crystal  space group  functional  remark  E_form [eV per atom]
TaMo3Se7Te  P3m1  HSE06+D3(BJ)  -  -0.73
TiRhCuPb  F-43m  GGA-PBEsol  -  -0.16
CaMg2Al6C6  P-31m  WC  doubtful: it includes the strain energy of another functional's geometry  -0.16
Fe8Co2InSn  I4/mmm  TM  doubtful: it includes the strain energy of another functional's geometry  0.07
tungsten triselenide  Imma  LDA  doubtful: it includes the strain energy of another functional's geometry  -0.10
Ta2Si3C4Ge  I-4m2  r²SCAN  -  0.21
Ga2BAs2Sb  Imm2  r²SCAN  -  -0.17
AgLaTe2  R-3m  r²SCAN  -  -1.12
Ta3Al2  P4/mbm  PET-MAD-S 1.6 (machine-learned potential)  -  -0.27
ordered Sn0.5Si0.5O2  Pnc2  HSE  -  -2.07
BeInAlSe4  I-4  rVV10  doubtful: it includes the strain energy of another functional's geometry  -0.70
Zn2Ga2S5  P-3m1  r²SCAN+rVV10  doubtful: it includes the strain energy of another functional's geometry  -0.83
MoRu3  I4/mmm  HSE  -  0.04
Au2InAlS2Se2  C2  PET-OMat-S (machine-learned potential)  -  -0.45
Ti2InN MAX phase  -  OFR2  -  -1.23
TaHf3C4  Pm-3m  r²SCAN+SOC  -  -1.06
Sc2AgP2O  C2/m  GGA-PBEsol  -  -1.58
La3Y2LuSb3P3  Cm  HSE  -  -1.58
CuCd2As2O8  P-1  r²SCAN+rVV10  doubtful: it includes the strain energy of another functional's geometry  -1.36
InGa3AlN5  Imm2  PET-OMat-S (machine-learned potential)  -  -0.56
Ba2MgSb2  P-3m1  PET-MAD-S 1.6 (machine-learned potential)  -  -0.85
Al2In2NP3  Cm  SOGGA  -  -0.25
SrCaNi2Zn  Imm2  LDA  doubtful: it includes the strain energy of another functional's geometry  -0.17
LaIr5Al2  I4/mmm  HSE  -  -0.66